Calculated properties

Calculations on perovskite CaSnO3 with HSE06 yield an electron complexity factor (HSE06) of 1, a smallest principal electron effective mass (HSE06) of 0.37 m_0, a largest principal electron effective mass (HSE06) of 0.42 m_0, a HSE06 minimum direct CB1–CB2 splitting near the CBM of 2.61 eV, an assured electron complexity factor (HSE06) of 1 and an assured electron DOS mass mde calculated with the HSE06 hybrid functional of 0.39 m_0. Calculations on Mg2Ge3O8 [C2/m] with HSE06 yield an electron complexity factor (HSE06) of 1, a smallest principal electron effective mass (HSE06) of 0.32 m_0, a largest principal electron effective mass (HSE06) of 0.43 m_0, an assured electron complexity factor (HSE06) of 1, an assured electron DOS mass mde calculated with the HSE06 hybrid functional of 0.35 m_0 and a smallest HSE06 direct gap between the first and second conduction bands near the band edge (up to 5 eV) of 3.18 eV. With HSE06, we obtain for monoclinic AlNbO4 [C2/m, #12] an electron complexity factor (HSE06) of 3.5, a smallest principal electron effective mass (HSE06) of 0.65 m_0, a HSE06 minimum direct CB1–CB2 splitting near the CBM of 0.38 eV, an assured electron complexity factor (HSE06) of 2.6, an assured electron DOS mass mde calculated with the HSE06 hybrid functional of 2.39 m_0 and a smallest HSE06 direct gap between the first and second conduction bands near the band edge (up to 5 eV) of 0.38 eV. Calculations on T2-MgAl2C2 with HSE06 yield an electron complexity factor (HSE06) of 6.2, a smallest principal electron effective mass (HSE06) of 0.34 m_0, a largest principal electron effective mass (HSE06) of 0.46 m_0, a HSE06 minimum direct CB1–CB2 splitting near the CBM of 2.05 eV, an assured electron complexity factor (HSE06) of 6.2 and an assured electron DOS mass mde calculated with the HSE06 hybrid functional of 1.24 m_0. Calculations on ZrSn2O6 [P-31m, #162] with HSE06 yield an electron complexity factor (HSE06) of 1, a smallest principal electron effective mass (HSE06) of 0.39 m_0, a largest principal electron effective mass (HSE06) of 0.42 m_0, a HSE06 minimum direct CB1–CB2 splitting near the CBM of 1.64 eV, an assured electron complexity factor (HSE06) of 1 and an assured electron DOS mass mde calculated with the HSE06 hybrid functional of 0.39 m_0. Calculations on calcite-type InBO3 [R-3c, #167] with HSE06 yield an electron complexity factor (HSE06) of 1, a smallest principal electron effective mass (HSE06) of 0.41 m_0, a largest principal electron effective mass (HSE06) of 0.64 m_0, an assured electron complexity factor (HSE06) of 1, an assured electron DOS mass mde calculated with the HSE06 hybrid functional of 0.47 m_0 and a smallest HSE06 direct gap between the first and second conduction bands near the band edge (up to 5 eV) of 3.43 eV. Calculations on Y3Ga5O12 [Ia-3d, #230] with HSE06 yield an electron complexity factor (HSE06) of 1, a smallest principal electron effective mass (HSE06) of 0.35 m_0, a largest principal electron effective mass (HSE06) of 0.35 m_0, a HSE06 minimum direct CB1–CB2 splitting near the CBM of 1.17 eV, an assured electron complexity factor (HSE06) of 1 and an assured electron DOS mass mde calculated with the HSE06 hybrid functional of 0.34 m_0. With HSE06, we obtain for ZnGa2GeN4 [Pmn21] an electron complexity factor (HSE06) of 1, a smallest principal electron effective mass (HSE06) of 0.20 m_0, a largest principal electron effective mass (HSE06) of 0.23 m_0, a HSE06 minimum direct CB1–CB2 splitting near the CBM of 2.46 eV, an assured electron complexity factor (HSE06) of 1 and an assured electron DOS mass mde calculated with the HSE06 hybrid functional of 0.21 m_0. Calculations on mullite-type Bi2Al4O9 with HSE06 yield an electron complexity factor (HSE06) of 1.1, a smallest principal electron effective mass (HSE06) of 0.52 m_0, a largest principal electron effective mass (HSE06) of 1.32 m_0, a HSE06 minimum direct CB1–CB2 splitting near the CBM of 0.56 eV, an assured electron complexity factor (HSE06) of 1.1 and an assured electron DOS mass mde calculated with the HSE06 hybrid functional of 0.69 m_0. Calculations on Ca5ZnO6 [C2/m, #12] with HSE06 yield an electron complexity factor (HSE06) of 1, a smallest principal electron effective mass (HSE06) of 0.40 m_0, a largest principal electron effective mass (HSE06) of 0.43 m_0, a HSE06 minimum direct CB1–CB2 splitting near the CBM of 2.25 eV, an assured electron complexity factor (HSE06) of 1 and an assured electron DOS mass mde calculated with the HSE06 hybrid functional of 0.41 m_0. With HSE06, we obtain for GaV3O9 [C2/c, #15] an electron complexity factor (HSE06) of 1.5, a smallest principal electron effective mass (HSE06) of 2.81 m_0, a largest principal electron effective mass (HSE06) of 5.41 m_0, a HSE06 minimum direct CB1–CB2 splitting near the CBM of 0.09 eV, an assured electron complexity factor (HSE06) of 1.5 and an assured electron DOS mass mde calculated with the HSE06 hybrid functional of 5.28 m_0. Calculations on InAsO3 [R3m, #160] with HSE06 yield an electron complexity factor (HSE06) of 1, a smallest principal electron effective mass (HSE06) of 0.43 m_0, a largest principal electron effective mass (HSE06) of 0.57 m_0, a HSE06 minimum direct CB1–CB2 splitting near the CBM of 2.34 eV, an assured electron complexity factor (HSE06) of 1 and an assured electron DOS mass mde calculated with the HSE06 hybrid functional of 0.47 m_0.